Computed values

hydroxylated (0001) surface of α-Al2O3 with a bridging OH density of 15.3 nm⁻², Si atom (in Cl5Si2; bonded to 2 Cl and Si, and to 3 O of the surface) of the adsorbed product of the step O-H* + Si2Cl6 → O-Si(SiCl3)Cl2* + HCl (SiCl3 = trichlorosilyl), θ = 0.73 nm⁻²; HSE06 ΔSCF on r²SCAN+rVV10 geometries (remark: not checked against measurements; the product may have lower forms); Si 2p3/2 core-level shift with respect to Si bound to 3 Cl and another Si in gaseous Si2Cl6 -2.86 eV
CH3CO* + O* → CH2CO* + OH* on W(110); rev-vdW-DF2 (remark: this method missed its lab check); activation energy Ea (reference: reactants adsorbed separately) 1.47 eV
c-Si, interstitial Ni (Ni(i)) diffusion, path: the lowest for long-range travel, charge 0; HSE06 (remark: a rival form or path lies close; the same calculation in r2SCAN missed its lab check); pressure derivative of the migration barrier, dE_m/dP -3.9 Å3; strain derivative of the migration barrier for biaxial strain in the (001) plane (tensile positive), minimum over orientations 29 meV/%; dE_m/dε for in-plane biaxial strain, (001) plane (ε > 0 in tension, max. over orientations) 34 meV/%; lower limit over orientations of the slope of hopping barrier versus tensile strain, uniaxial loading along [110] 10 meV/%; largest (most positive) strain coefficient of the migration energy among orientations, under uniaxial tension along [110] 22 meV/%
OH-terminated amorphous HfO2 (6.7 OH nm⁻²), reaction O-H* + Hf(NMe2)4 → O-Hf(NMe2)3* + HNMe2 (Hf(NMe2)4 = tetrakis(dimethylamido)hafnium) at a full inhibitor layer of iodoethane (bound by EtI → C2H5* + I*; 1.7 per nm²), less one molecule per cell,, A = 1.19 nm² per cell; rev-vdW-DF2//r²SCAN+rVV10 (remark: not checked against measurements; one patch of a glass that a learned potential made; other bonds change too); ETS relative to the separated reactants -0.71 eV; activation energy from the adsorbed state 0.43 eV; ΔETS, inhibited minus uninhibited surface, each at its best site 0.96 eV; reaction energy to the adsorbed products, relative to the separated reactants -1.81 eV; reaction energy between isolated reactants and isolated products -1.20 eV